First-principles data

Crystal  Space group  System  Method  Result
α-beryllia  -  +1.8% shear deformation between [0001] and [1-100]  r2SCAN-L  energy relative to the unstrained cell 0.996 meV/atom; shear stress 2.550 GPa
intermetallic CoIn  Pm-3m, no. 221  -  HSE06 hybrid DFT  magnetic moment 0.9 μB/atom